Simulation summary

Nb3As5O15 (Pnc2) / r2SCAN+rVV10 / volume 13.4 Å³ per atom